DFT results

HSE06 (partly with r²SCAN force constants) + T-matrix and Boltzmann transport predicts that a phosphorus atom occupying an indium lattice site in cubic In2O3 (indium site of C2 point symmetry, charge q = +2, scattering from mobile carriers omitted, [defect] = 1 × 10²⁶ m⁻³) (remark: the same calculation in r2SCAN missed its lab check on dopants that give free carriers; the defect's scattering is probably a little low) has a mean defect-induced phonon scattering rate at 0.5 THz of 0.33 ns⁻¹, a mean defect-induced phonon scattering rate at 1 THz of 5.7 ns⁻¹, a mean defect-induced phonon scattering rate at 1.5 THz of 37 ns⁻¹, a mean defect-induced phonon scattering rate at 2 THz of 150 ns⁻¹, a mean defect-induced phonon scattering rate at 3 THz of 180 ns⁻¹ and a mean defect-induced phonon scattering rate at 4 THz of 150 ns⁻¹. PBE0-D3(BJ)/SMD//B3LYP-D4 with no outer waters gives the aqueous equilibrium [TaO(OH)4(H2O)]⁻ + C4H6O6 ⇌ [Ta(C4H3O6)(OH)3]⁻ + 3 H2O (ligand, in any protonation state: L-tartrate) (remark: not checked against measurements, and ωB97M-V/SMD's mean absolute error on binding constants is 8.1 log units) a log10(Keq) at T = 25 °C of 19.1. r²SCAN on HSE06 geometries gives a complex of chlorine at an interstitial site and sulfur at a substitutional site in Si (charge 0, spin 1/2, about Cs symmetry, nucleus: Si with 1 Cl at 2.09 Å and 3 Si at 2.32 to 2.34 Å, 4.77 Å from the atom with the most spin) a N↑ − N↓ in the atom's Voronoi cell of 0.056 electrons. rev-vdW-DF2 predicts that W(C2HF6P)(CO)5(s) (C2HF6P = FC(F)(F)PC(F)(F)F in SMILES notation) (molecular solid, space group: P-1, formula units per primitive cell: 2) (remark: this method missed its lab check on differences between like compounds) has a ΔE_ZPE (gas minus crystal) of -3.6 kJ mol⁻¹. ωB97M-V/SMD//B3LYP-D4 gives CH3C(O)OOH + SiF(GeH3)3 → CH3COOH + SiF(GeH3)2(OGeH3) (in water) (1 M undissociated species in pure water, implicit solvent only) (remark: checked against only a few measurements) a reaction free energy at 25 °C of -452.2 kJ mol⁻¹ and an electronic energy of reaction of -457.9 kJ mol⁻¹. ωB97M-V//ωB97X-D3(BJ) gives gaseous TaCl4(NSi2H6) (name: tetrachloro(disilylamido)tantalum) a Ta(5d) character of the attached electron's orbital at the anion's equilibrium geometry of 69 %, a Cl(3p) character of the attached electron's orbital at the anion's equilibrium geometry of 24 %, a residual weight of the relaxed anion's extra-electron orbital after projecting out the occupied free-atom shells of 8 % and a r_rms (added-electron orbital, anion at its optimized geometry) of 1.7 angstrom. RPBE gives the clean Ta(110) surface with adsorbed methanol (0.81 intact molecules per nm²) (remark: the same calculation in r2SCAN+rVV10 missed its lab check; at best metastable, as a reacted form is lower in r2SCAN+rVV10) a binding energy to the surface (negative if bound) of -0.34 eV. scalar-relativistic Hartree-Fock gives a pair of neutral Sr and Cs atoms in vacuum (lowest-energy electronic solution found, vs. two non-interacting atoms) (remark: not checked against measurements) a potential energy of interaction with the atoms 1.4 Å apart of 76.95 eV, a potential energy of interaction with the atoms 1.5 Å apart of 56.98 eV, a potential energy of interaction with the atoms 1.6 Å apart of 42.43 eV, a potential energy of interaction with the atoms 1.8 Å apart of 24.08 eV, a potential energy of interaction with the atoms 2 Å apart of 14.11 eV and a potential energy of interaction with the atoms 2.2 Å apart of 8.642 eV. r²SCAN gives a gold atom occupying a hafnium lattice site in monoclinic HfO2 (M_tot = 1 μ_B at q = 0, M_tot = 0 μ_B at q = -1) (remark: one charge is never the lowest (negative U); such energies were too low in their lab check) a vertical optical emission energy, conduction band to defect, charge 0 before capture of 2.88 eV. r²SCAN+rVV10 gives Hf(NMe2)4 adsorbed on bare anatase TiO2(101) (coverage 0.52 per nm², intact) (remark: partly dissociated, with a bond stretched by over 18%) an E_def(surface) of 2.72 eV, an E(adsorbate in adsorbed geometry) − E(relaxed free adsorbate) of 4.12 eV, an interaction energy between the deformed adsorbate and the deformed surface of -10.47 eV and a dispersion component of the adsorption energy from the nonlocal correlation functional of -1.16 eV. r²SCAN+rVV10 on rescaled r²SCAN geometries predicts that interstitial H in RuTi [Pm-3m] (under 1 bar of H2, if no compound forms) (remark: not checked against measurements) has a base-10 logarithm of the solid solubility of hydrogen at 100 °C in atoms per matrix atom of -9.8, a base-10 logarithm of the solid solubility of hydrogen at 400 °C in atoms per matrix atom of -6.7 and a base-10 logarithm of the solid solubility of hydrogen at 800 °C in atoms per matrix atom of -5.2. r²SCAN+rVV10//rev-vdW-DF2 gives the reaction CH2C(CH2)N* → CH2CN* + CH2* on Si-terminated CoSi2(111) (remark: the same calculation in rev-vdW-DF2 missed its lab check) a reaction barrier measured from the adsorbed reactant of 1.73 eV.